DFT (PBEsol) predicts that interstitial potassium (K_{i}) diffusion in zincblende GaAs (path: the lowest for long-range travel, charge +1) (remark: the same calculation in r2SCAN missed its lab check) has a lowest eigenvalue of the saddle-point elastic dipole tensor relative to the orientation-averaged ground state (positive for lattice expansion) of -4.6 eV, a second-largest eigenvalue of the migration dipole tensor P_sad − ⟨P_gs⟩, ground state averaged over its orientations, positive sign for dilation of -4.0 eV and a maximum eigenvalue of the elastic dipole difference P_saddle − ⟨P_gs⟩, with ⟨ ⟩ the average over orientations (positive = expansive) of 10.8 eV.